Computed values

Calculations on an O atom (neighbours Ga at 1.81 Å (which has 4 O), Ga at 1.86 Å (4 O), In at 2.23 Å (6 O); 2.62 Å from the defect) at an O vacancy (charge +2; the missing O was bonded to 1 In, 1 Ga and 2 Zn; nearest metals Zn at 1.9 Å, Ga at 2.1 Å, Zn at 2.5 Å, In at 3.0 Å and Ga at 3.1 Å) in amorphous InGaZnO4 (1 eV broadening, energy scale calibrated to ZnO's measured peak) with LAK with a full core hole on r2SCAN geometries (remark: such values missed their lab check; a learned potential made the glass) yield an onset of the O K-edge absorption (where the cross-section reaches 0.25 Mb) of 532.26 eV, a centroid of the O K-edge absorption (over 528 to 548 eV) of 538.75 eV, a peak energy of the O K-edge absorption (1st of 2 peaks) of 534.0 eV and a peak energy of the O K-edge absorption (2nd of 2 peaks) of 541.4 eV.